First-principles data

VTiTaC<sub>3</sub> (I4mm, no. 107), +1.6% biaxial strain in the (001) plane, other dimensions held
functional: PBEsol
average nearest-neighbour interatomic distance: 2.094 Å
shortest center-to-vertex distance in the Ti coordination polyhedron: 2.072 Å
distance from titanium to the furthest atom in its first coordination sphere: 2.212 Å

ordered Sc<sub>0.5</sub>In<sub>0.5</sub>N (R-3m, no. 166)
functional: PET-MAD-S 1.6 (machine-learned potential)
C44: 90.07 GPa

In2PSb (P3m1), P3m1 order with 12% unlike pairs
functional: PBE
energy relative to the P3m1 ordering with 25% unlike pairs: -1.337 meV per atom

TiN, +2% biaxial strain in the (110) plane
functional: PBEsol
DOS near E<sub>F</sub> (about ±0.2 eV): 0.420 states/eV per atom
mean Fermi velocity ⟨v<sub>F</sub>⟩: 7.028 10⁵ m/s
E(ε) − E(0): 13.07 meV per atom
average in-plane stress (tensile positive): 11.55 GPa

ordered Mg<sub>0.5</sub>Zn<sub>0.5</sub>Se (R3m, no. 160)
functional: HSE06@PBE
calculated band gap: 2.8 eV

MnCoAl<sub>2</sub> (P4/mmm, no. 123)
functional: PW91
DOS near E<sub>F</sub> (about ±0.2 eV): 0.438 states/eV per atom
mean Fermi velocity ⟨v<sub>F</sub>⟩: 4.059 10⁵ m/s
spin polarisation in the vicinity of the Fermi level: -5.71 %
maximum local spin moment: 2.248 μ_B

FeRhNi2 (P3m1)
functional: MACE-MPA-0 (machine-learned potential)
remark: without LO-TO splitting
highest phonon wavenumber at q = 0 (without LO–TO splitting): 265 cm^-1

Sc3GaN4 (Pmmm)
functional: PET-OMat-S (machine-learned potential)
compression modulus: 192 GPa

CaAl<sub>2</sub>ZrO<sub>6</sub> (R32, no. 155)
functional: B3LYP
calculated E<sub>g</sub>^dir: 5.579 eV

Rh<sub>2</sub>Se<sub>3</sub> (R-3c, no. 167), at 1.5 GPa
functional: optB88-vdW
remark: doubtful
DOS near E<sub>F</sub> (about ±0.2 eV): 0.207 states/eV per atom

ZrMo<sub>2</sub>O<sub>8</sub>, 2D sheet, +1% biaxial strain in its plane
functional: HSE06@PBE
calculated band gap: 5.1 eV

YAl<sub>3</sub>N<sub>4</sub> (Pm-3m, no. 221)
functional: PBEsol
lowest optical-branch frequency at the BZ center (negative for an imaginary mode): -186.9 cm^-1
ε<sub>∞</sub> (isotropic average): 6.897